Computed values

When Cs1 Ga1 H1 Sb1 in P3m1 is calculated with PET-OMat-S (machine-learned potential), the softest optical mode frequency at q = 0 (negative if unstable) is 51.35 1/cm. We ran PET-MAD-S 1.6 (machine-learned potential) on Ca2 Cu1 Hg1 P2 in P-6m2 and found that its softest optical mode frequency at q = 0 (negative if unstable) is -63.36 1/cm. We ran HSE06 on TiRh5 in Cmmm (at 5 GPa) and found that its softest optical mode frequency at q = 0 (negative if unstable) is 139.9 1/cm. We ran r2SCAN on RbBrF6 in R-3m and found that its softest optical mode frequency at q = 0 (negative if unstable) is -39.48 1/cm, its average electronic part of the relative permittivity is 2.341, its directionally averaged long-wavelength refractive index is 1.530 and its birefringence n∥ − n⊥ relative to the optic axis is 0.032.